Calculated properties

crystal, system, functional, remark, result
a-In–Ga–Zn–O with cation ratio In:Ga:Zn = 4:2:3, "O atom (of a hydroxyl; neighbours Ga at 2.11 Å (which has 6 O), In at 2.18 Å (6 O), In at 2.51 Å (6 O); H at 1.008 Å; 1.01 Å from the defect) at interstitial H (charge +1; as a hydroxyl; nearest metals Ga at 2.5 Å, In at 2.5 Å, In at 2.6 Å, Ga at 2.7 Å and In at 2.8 Å)", r2SCAN, such values missed their lab check; a learned potential made the glass, quadrupole coupling C_Q of ¹⁷O -3.37 MHz; field-gradient asymmetry η 0.78
amorphous oxide of In and Ga in the atomic ratio 1:2, "O atom (bonded to 1 In and 2 Ga; 3.52 Å from the defect) at an O vacancy holding one H (charge +1; as H on metal; the missing O was bonded to 4 In; nearest metals In at 2.1 Å, In at 2.2 Å, In at 2.3 Å, Ga at 3.3 Å and In at 3.6 Å)", r2SCAN, such values missed their lab check; a learned potential made the glass, quadrupole coupling C_Q of ¹⁷O 6.37 MHz; field-gradient asymmetry η 0.41
amorphous InGaZnO4 (cooled at 270 K/ps), "O atom (bonded to 1 In, 2 Ga and 1 Zn; 3.88 Å from the defect) at interstitial H (charge -1; as a hydroxyl; nearest metals Zn at 2.4 Å, Ga at 2.4 Å, Ga at 2.8 Å, Ga at 3.4 Å and Ga at 3.6 Å)", HSE06 on r2SCAN geometries, "such values missed their lab check; a learned potential made the glass; metals trap two of the electrons, and in HSE06 such forms are almost never as stable as charge +1; includes a lasting rearrangement of the glass", quadrupole coupling C_Q of ¹⁷O -2.97 MHz
a-In–Ga–Zn–O with cation ratio In:Ga:Zn = 2:1:3, "O atom (bonded to 1 In and 2 Zn; to 1 In, 1 Ga and 2 Zn without the defect; 3.82 Å from the defect) at an O vacancy holding one H (charge -1; as H on metal; the missing O was bonded to 1 In, 1 Ga and 2 Zn; nearest metals In at 1.9 Å, Ga at 1.9 Å, Zn at 2.4 Å, Zn at 2.4 Å and Zn at 3.4 Å)", LAK on r2SCAN geometries, "such values missed their lab check; a learned potential made the glass; it may ionize in a larger cell; metals trap two of the electrons, and in HSE06 such forms are almost never as stable as charge +1", quadrupole coupling C_Q of ¹⁷O 2.44 MHz
a-In–Ga–Zn–O with cation ratio In:Ga:Zn = 1:3:2, "O atom (bonded to 2 Ga and 1 Zn at 1.84 to 1.94 Å), defect-free quenched configuration #2", HSE06 on r2SCAN geometries, such values missed their lab check; a learned potential made the glass, quadrupole coupling C_Q of ¹⁷O 4.69 MHz
a-In–Ga–Zn–O with cation ratio In:Ga:Zn = 1:3:6, "O atom (bonded to 2 Ga and 1 Zn; 2.77 Å from the defect) at an O vacancy (charge +2; the missing O was bonded to 2 Ga and 1 Zn; nearest metals Ga at 1.8 Å, Zn at 2.0 Å, Ga at 2.7 Å, Zn at 3.0 Å and Zn at 3.5 Å)", LAK on r2SCAN geometries, such values missed their lab check; a learned potential made the glass; includes a lasting rearrangement of the glass, quadrupole coupling C_Q of ¹⁷O 5.57 MHz
amorphous In-Ga-Zn oxide (In:Ga:Zn = 2:1:1), "O atom (bonded to 1 In and 3 Zn; 3.12 Å from the defect) at an O vacancy (charge +2; the missing O was bonded to 2 In, 1 Ga and 1 Zn; nearest metals In at 2.1 Å, Zn at 2.4 Å, Ga at 2.4 Å, In at 2.7 Å and In at 3.5 Å)", HSE06 on r2SCAN geometries, such values missed their lab check; a learned potential made the glass; the structure isn't a minimum in HSE06, quadrupole coupling C_Q of ¹⁷O -3.75 MHz
amorphous oxide of Ga and Zn in the atomic ratio 1:1, "O atom (bonded to 2 Ga and 1 Zn; 3.15 Å from the defect) at an O vacancy holding one H (charge +1; as H on metal; the missing O was bonded to 2 Ga and 2 Zn; nearest metals Ga at 1.8 Å, Zn at 2.0 Å, Ga at 2.5 Å, Zn at 2.7 Å and Zn at 2.9 Å)", HSE06 on r2SCAN geometries, such values missed their lab check; a learned potential made the glass, quadrupole coupling C_Q of ¹⁷O 5.49 MHz
a-In–Ga–Zn–O with cation ratio In:Ga:Zn = 10:1:1, "O atom (bonded to 4 In at 2.17 to 2.33 Å), defect-free quenched configuration #1", r2SCAN with semicore states, such values missed their lab check; a learned potential made the glass, quadrupole coupling C_Q of ¹⁷O -2.79 MHz
amorphous In-Ga-Zn oxide (In:Ga:Zn = 5:1:3), "O atom (bonded to 3 In and 1 Zn; 2.57 Å from the defect) at an O vacancy (charge +2; the missing O was bonded to 3 In and 1 Ga; nearest metals In at 2.3 Å, In at 2.3 Å, Ga at 2.5 Å, In at 2.6 Å and In at 3.4 Å)", HSE06 on r2SCAN geometries, such values missed their lab check; a learned potential made the glass, quadrupole coupling C_Q of ¹⁷O 4.40 MHz
amorphous oxide of In and Zn in the atomic ratio 5:1, "O atom (bonded to 2 In and 1 Zn; 1.83 Å from the defect) at an O vacancy holding two H (charge +2; as one H on metal and a hydroxyl; the missing O was bonded to 3 In; nearest metals In at 2.1 Å, In at 2.1 Å, In at 2.3 Å, In at 3.4 Å and In at 3.6 Å)", LAK on r2SCAN geometries, such values missed their lab check; a learned potential made the glass; includes a lasting rearrangement of the glass, quadrupole coupling C_Q of ¹⁷O -4.08 MHz
a-In–Ga–Zn–O with cation ratio In:Ga:Zn = 2:3:1, "O atom (bonded to 2 In and 1 Ga; 3.29 Å from the defect) at interstitial H (charge -1; as H on metal; nearest metals In at 1.8 Å, In at 2.1 Å, Ga at 2.9 Å, In at 3.0 Å and Ga at 3.4 Å)", r2SCAN, such values missed their lab check; a learned potential made the glass; usually not the lowest form at this charge, quadrupole coupling C_Q of ¹⁷O 4.45 MHz; field-gradient asymmetry η 0.38
Ga2O3 (amorphous), "O atom (bonded to 3 Ga; 2.88 Å from the defect) at an O vacancy holding one H (charge +1; as H on metal; the missing O was bonded to 3 Ga; nearest metals Ga at 1.8 Å, Ga at 2.0 Å, Ga at 2.3 Å, Ga at 3.1 Å and Ga at 3.2 Å)", HSE06 on r2SCAN geometries, such values missed their lab check; a learned potential made the glass, quadrupole coupling C_Q of ¹⁷O 5.11 MHz
a-In–Ga–Zn–O with cation ratio In:Ga:Zn = 1:1:4, "O atom (bonded to 2 In and 2 Zn at 2.01 to 2.17 Å), defect-free quenched configuration #3", HSE06 on r2SCAN geometries, such values missed their lab check; a learned potential made the glass, quadrupole coupling C_Q of ¹⁷O -3.70 MHz
amorphous oxide of In and Zn in the atomic ratio 1:5, "O atom (bonded to 4 Zn; 3.27 Å from the defect) (the higher in coupling of 2 such) at an O vacancy (charge +2; the missing O was bonded to 4 Zn; nearest metals Zn at 1.9 Å, Zn at 2.3 Å, Zn at 2.3 Å, Zn at 2.6 Å and Zn at 3.1 Å)", HSE06 on r2SCAN geometries, such values missed their lab check; a learned potential made the glass, quadrupole coupling C_Q of ¹⁷O -1.47 MHz
amorphous oxide of In and Zn in the atomic ratio 1:3, "O atom (of a hydroxyl; neighbours Zn at 1.94 Å (which has 4 O), Zn at 1.97 Å (4 O), Zn at 2.09 Å (4 O); H at 1.015 Å; 1.02 Å from the defect) at interstitial H (charge +1; as a hydroxyl; nearest metals Zn at 2.4 Å, Zn at 2.5 Å, Zn at 2.5 Å, Zn at 2.5 Å and In at 2.6 Å)", HSE06 on r2SCAN geometries, such values missed their lab check; a learned potential made the glass, quadrupole coupling C_Q of ¹⁷O -3.82 MHz; field-gradient asymmetry η 0.53
a-In–Ga–Zn–O with cation ratio In:Ga:Zn = 5:1:6, "O atom (bonded to 1 In and 3 Zn; 3.10 Å from the defect) at an O vacancy (charge +2; the missing O was bonded to 4 In; nearest metals In at 1.8 Å, In at 2.2 Å, In at 2.2 Å, In at 2.8 Å and In at 3.6 Å)", HSE06 on r2SCAN geometries, such values missed their lab check; a learned potential made the glass; includes a lasting rearrangement of the glass, quadrupole coupling C_Q of ¹⁷O -1.93 MHz
In2O3 (amorphous), "O atom (bonded to 3 In; 3.86 Å from the defect) at an O vacancy holding one H (charge +1; as H on metal; the missing O was bonded to 3 In; nearest metals In at 2.1 Å, In at 2.3 Å, In at 3.1 Å, In at 3.7 Å and In at 3.9 Å)", LAK on r2SCAN geometries, such values missed their lab check; a learned potential made the glass; includes a lasting rearrangement of the glass, quadrupole coupling C_Q of ¹⁷O 3.62 MHz
a-In–Ga–Zn–O with cation ratio In:Ga:Zn = 3:1:2, "O atom (bonded to 1 In and 3 Zn; 3.06 Å from the defect) at an O vacancy (charge 0; the missing O was bonded to 2 In, 1 Ga and 1 Zn; nearest metals Ga at 1.5 Å, In at 1.9 Å, Zn at 2.0 Å, In at 2.6 Å and Ga at 3.0 Å)", HSE06 on r2SCAN geometries, such values missed their lab check; a learned potential made the glass, quadrupole coupling C_Q of ¹⁷O -2.99 MHz
a-In–Ga–Zn–O with cation ratio In:Ga:Zn = 4:1:1, "O atom (bonded to 3 In and 1 Ga; to 2 In and 1 Ga without the defect; 3.08 Å from the defect) at an O vacancy holding one H (charge +1; as H on metal; the missing O was bonded to 2 In and 1 Ga; nearest metals In at 2.0 Å, In at 2.2 Å, Ga at 2.9 Å, In at 3.3 Å and In at 3.9 Å)", r2SCAN, such values missed their lab check; a learned potential made the glass; includes a lasting rearrangement of the glass, quadrupole coupling C_Q of ¹⁷O -3.38 MHz; field-gradient asymmetry η 0.82
amorphous oxide of In and Zn in the atomic ratio 1:2, "O atom (bonded to 1 In and 3 Zn at 1.99 to 2.20 Å) (the higher in coupling of 2 such), defect-free quenched configuration #1", HSE06 on r2SCAN geometries, "such values missed their lab check; a learned potential made the glass; the sign means little, as η is near 1", quadrupole coupling C_Q of ¹⁷O 2.63 MHz
a-In–Ga–Zn–O with cation ratio In:Ga:Zn = 2:1:2, "O atom (bonded to 1 In and 3 Zn; 3.96 Å from the defect) at interstitial H (charge +1; as a hydroxyl; nearest metals Zn at 2.4 Å, In at 2.5 Å, Ga at 2.5 Å, Ga at 2.5 Å and Zn at 2.6 Å)", r2SCAN, such values missed their lab check; a learned potential made the glass, quadrupole coupling C_Q of ¹⁷O 1.51 MHz; field-gradient asymmetry η 0.50
amorphous oxide of In and Zn in the atomic ratio 1:1, "O atom (bonded to 4 In; 3.10 Å from the defect) at an O vacancy (charge +2; the missing O was bonded to 4 In; nearest metals In at 2.3 Å, In at 2.3 Å, In at 2.3 Å, In at 2.5 Å and In at 3.3 Å)", r2SCAN, such values missed their lab check; a learned potential made the glass; the structure isn't a minimum in HSE06; includes a lasting rearrangement of the glass, quadrupole coupling C_Q of ¹⁷O -1.26 MHz; field-gradient asymmetry η 0.22
amorphous In-Ga-Zn oxide (In:Ga:Zn = 3:1:1), "O atom (bonded to 2 Ga and 1 Zn; 3.53 Å from the defect) at an O vacancy (charge +2; the missing O was bonded to 2 In and 2 Zn; nearest metals Zn at 2.2 Å, Zn at 2.7 Å, In at 2.9 Å, Ga at 3.1 Å and Ga at 3.1 Å)", HSE06 on r2SCAN geometries, such values missed their lab check; a learned potential made the glass, quadrupole coupling C_Q of ¹⁷O 5.10 MHz
amorphous oxide of Ga and Zn in the atomic ratio 2:1, "O atom (bonded to 2 Ga and 1 Zn; 2.93 Å from the defect) at an O vacancy (charge +2; the missing O was bonded to 3 Ga; nearest metals Ga at 2.4 Å, Ga at 2.5 Å, Ga at 2.6 Å, Ga at 2.8 Å and Zn at 3.0 Å)", HSE06 on r2SCAN geometries, such values missed their lab check; a learned potential made the glass; includes a lasting rearrangement of the glass, quadrupole coupling C_Q of ¹⁷O 5.86 MHz
amorphous In-Ga-Zn oxide (In:Ga:Zn = 1:4:1), "O atom (bonded to 1 In and 2 Ga; 3.10 Å from the defect) at an O vacancy (charge 0; the missing O was bonded to 3 Ga; nearest metals Ga at 1.6 Å, Ga at 1.7 Å, Ga at 2.4 Å, Ga at 2.8 Å and Ga at 3.2 Å)", HSE06 on r2SCAN geometries, such values missed their lab check; a learned potential made the glass, quadrupole coupling C_Q of ¹⁷O 5.57 MHz
a-In–Ga–Zn–O with cation ratio In:Ga:Zn = 1:2:1, "O atom (bonded to 1 In and 2 Ga; to 1 In, 2 Ga and 1 Zn without the defect; 3.45 Å from the defect) at interstitial H (charge +1; as a hydroxyl; nearest metals Zn at 2.3 Å, Ga at 2.5 Å, In at 2.7 Å, Zn at 2.8 Å and Ga at 3.0 Å)", HSE06 on r2SCAN geometries, such values missed their lab check; a learned potential made the glass; includes a lasting rearrangement of the glass, quadrupole coupling C_Q of ¹⁷O 6.64 MHz